When neutral antisite Si on the Ni sublattice (next to 3 Ge and 3 Ni) in trigonal Sr2Ni4GeSi (space group No. 164) (32-atom supercell, referenced to the pure elements) is calculated with MACE-MPA-0 (machine-learned potential), the formation energy is 0.02 eV.
We ran PET-OMat-S (machine-learned potential) on a neutral Ga-on-Al antisite (site 3 of 3) in GaAl3N4 (space group Cc) (32-atom cell, from the pure elements) and found that its formation energy is 1.87 eV.
When a neutral Nb vacancy in Hf4NbC2N3 (space group I4mm) (50-atom cell, from the pure elements) is calculated with HSE06 hybrid DFT (remark: doubtful: it includes the strain energy of another functional's geometry), the formation energy is 4.24 eV.
When neutral antisite Ca on the Ba sublattice in monoclinic BaSr2CaSe4 (space group No. 10) (32-atom supercell, referenced to the pure elements) is calculated with DFT (PBEsol), the formation energy is 0.00 eV.
We ran DFT (PBEsol) on a neutral interstitial Cu atom in orthorhombic AgTlS (space group No. 62) (24-atom supercell, referenced to the pure elements) and found that its formation energy is 0.90 eV.
We ran PBEsol+D3 on a neutral Mg vacancy defect (site 2 of 3) in trigonal ordered Mg0.5Cd0.5S (space group No. 156) (48-atom supercell, referenced to the pure elements) (remark: doubtful: it includes the strain energy of another functional's geometry) and found that its formation energy is 6.13 eV.
We ran DFT (PBEsol) on neutral antisite Ti on the Nb sublattice in tetragonal TiNbMoGa (space group No. 99) (32-atom supercell, referenced to the pure elements) and found that its formation energy is -0.36 eV.
When neutral antisite Sc on the Zn sublattice in tetragonal ordered Mg0.5Zn0.5Sc (space group No. 123) (32-atom supercell, referenced to the pure elements) is calculated with SevenNet-0 (machine-learned potential), the formation energy is 0.97 eV.